formula, symmetry, case, theory, E_vac − E_F [eV]
Zr2Rh2In(1 0 0) surface, P4/mbm, slab thickness = 7.5 Å, DFT-r2SCAN, 3.58
Rb2RuI6(1 1 1) surface, Fm-3m, slab thickness = 12.7 Å, r2SCAN+rVV10, 5.47
Tl2RuCl2Br4(0 0 1) surface, C2/m, slab thickness = 11.7 Å, DFT-PBEsol, 5.66
WB2(11-20) surface, R-3m, slab thickness = 11.7 Å, DFT-HSE06, 4.43
YPt2Si(1 0 0) surface, Pnma, slab thickness = 7.3 Å, DFT (LDA), 5.11
cherepanovite (RhAs), -, "(1 0 0) surface, slab thickness = 14.1 Å", DFT (LDA), 5.18
Y4SeS2(10-11) surface, R-3m, slab thickness = 6.6 Å, DFT-HSE06, 3.39
Y2Al3Si2, C2/m, "(100) surface, 19.8 Å film", DFT-HSE06, 3.67